DFT results

Compound & Symmetry & System & Theory & Remark & Result \\
\hline
cubic ZrNiCuZn & F-43m & on the lattice of TiNiCuZn & HSE06 & - & calculated band gap 0.00 eV \\
tetragonal YMn₂Pb₂ & I4/mmm & - & PBEsol & not the ground state; without LO-TO splitting & highest zone-center phonon 216 cm⁻¹ \\
hexagonal Co₃N (tricobalt nitride) & P6₃22 & - & MACE-MPA-0 (machine-learned potential) & without LO-TO splitting & highest zone-center phonon 430 cm⁻¹ \\
tetragonal KAgC₂ & P4/mmm & - & DD-r2SCANH & - & calculated smallest direct gap 4.730 eV \\
scheelite-type strontium tungstate & - & -1.5% uniaxial strain along [110] & SOGGA & - & calculated smallest direct gap 4.470 eV \\
NaNO3 & R-3c & on the lattice of AgNO3 & HSE06 & - & mean distance to the nearest neighbour 1.497 Å; mean distance from the Na site to its 6 nearest neighbours 2.515 Å \\
tetragonal Rb₂NbF₄ & I4/mmm & - & HSE06 & doubtful: it relaxed to a cell whose proportions differ from the given one's by over 8% & lowest optical phonon at the zone centre (negative if imaginary) -84.14 cm⁻¹ \\
triclinic Ca₃PbGa₄O₁₀ & P1 & - & WC & - & electron effective mass 0.41 electron masses \\
orthorhombic TiNbGe₂Si₂ & F222 & - & HSE06 & - & density of states within about 0.2 eV of the Fermi level 0.216 states/eV per atom \\
triclinic CF₅NS₂ & P-1 & at 3 GPa & r2SCAN+D3(BJ) & without LO-TO splitting & highest zone-center phonon 1985 cm⁻¹ \\
BaSrSn2Se6 & Amm2 & - & PBEsol & - & lowest optical phonon at the zone centre (negative if imaginary) 26.81 cm⁻¹ \\
cubic HfAuIn & F-43m & - & PBEsol & - & hole mass (harmonic mean over directions) 0.534 m_e \\